| Crystal | Space group | Functional | Result |
|---|---|---|---|
| Ga₄NiCa | Cmcm | DFT-r2SCAN | free-carrier plasma frequency 5.43 eV; RMS Fermi velocity 7.96 ×10⁵ m/s; resistivity–mean free path product (ρλ) 14.0 ×10⁻¹⁶ Ω m²; lowest plasma frequency ωp 4.11 eV; maximum plasma frequency 6.45 eV; resistivity × MFP along the best axis 10.3 ×10⁻¹⁶ Ω m² |
| Al₁₄ZnSi | Amm2 | DFT-r2SCAN | mean Bader charge on zinc atoms -0.47 e; mean Bader charge on aluminum atoms 0.14 e; mean Bader charge on silicon atoms -1.48 e |
| Mg₂S₂O₇ | P1̄ | DFT-r2SCAN | 11 component of the elastic stiffness tensor in Voigt notation 90.3 GPa; 12 component of the elastic stiffness tensor in Voigt notation 59.0 GPa; 13 component of the elastic stiffness tensor in Voigt notation 54.4 GPa; 22 component of the elastic stiffness tensor in Voigt notation 102 GPa; 23 component of the elastic stiffness tensor in Voigt notation 61.2 GPa; 33 component of the elastic stiffness tensor in Voigt notation 158 GPa |
| FeTi₈Si₂ | Immm | DFT-r2SCAN | magnetization M 0.00 μB/atom |